Computed values

* CuAu-ordered GaAlAs₂(112) in P4̄m2: r2SCAN surface energy σ 0.79 J m-2
* InMoO₃(0001) in R3c: r2SCAN+U (remark: may be polar) surface energy σ 1.42 J m-2